Calculated properties

Q: What does DFT-r2SCAN give for interstitial Li in InAlP$_{2}$ (P-4m2)?
A: The Q$_{Bader}$(Li), q = +1 is 0.86 e.

Task: estimate the r²SCAN+rVV10 result for interstitial Li in wurtzite CdS (P63mc).
Answer: Q$_{Bader}$(Li), q = +1 0.90 e

Task: estimate the r²SCAN+rVV10 result for interstitial Li in zinc blende ZnTe.
Answer: Q$_{Bader}$(Li), q = +1 0.89 e